First-principles data

unsupported (001) nanosheet comprising 3 cationic layers of orthorhombic Pca21-Hf0.5Zr0.5O2, adsorbed OH⁻/H⁺ pairs at 1 per 26 Å² (anion on the positive face, cation on the negative), alternately stacked Hf and Zr planes, polar direction parallel to c | HSE06 on r²SCAN+rVV10 geometries (remark: not checked against measurements; sensitive to the arrangement of H; the k-mesh can miss a band edge) | ionization energy at the positive polar face 6.92 eV | IE of the P⁻ face 7.23 eV | electron affinity (positive polarization face) 2.17 eV | P− surface electron affinity 2.48 eV | theoretical energy band gap (counting any surface states) 4.8 eV
a free-standing (001) film of 6 cation layers cut from polar orthorhombic (Pca21) HfO2, polar axis c, in-plane lattice relaxed, with areas as cut, with 1 × (OH⁻ added on the positive face and H⁺ added on the negative face) per 26 Å² cell | HSE06 on r²SCAN+rVV10 geometries (remark: not checked against measurements; sensitive to the arrangement of H; the k-mesh can miss a band edge) | ionization energy at the positive polar face 7.29 eV | IE of the P⁻ face 7.10 eV | electron affinity (positive polarization face) 2.22 eV | P− surface electron affinity 2.03 eV | theoretical energy band gap (counting any surface states) 5.1 eV
a free-standing (100) film of 4 cation layers cut from polar orthorhombic (Pca21) ZrO2, polar axis c, with 2 × (O replaced by 2 F) on each face per 26 Å² cell | one-shot HSE06 on r²SCAN+rVV10 orbitals and geometries (remark: this method missed its lab check; the k-mesh can miss a band edge) | IE from the bulk valence band edge (two-face mean) 10.14 eV
a free-standing (112) film of 6 cation layers cut from anatase (I41/amd) TiO2, with 1 NH3 taken up on each face per 29 Å² cell | HSE06 on r²SCAN+rVV10 geometries (remark: not checked against measurements; sensitive to the arrangement of H; the k-mesh can miss a band edge) | average ionization potential of the two surfaces 6.97 eV | electron affinity referenced to the mean vacuum level of the two surfaces 3.12 eV | theoretical energy band gap (counting any surface states) 3.9 eV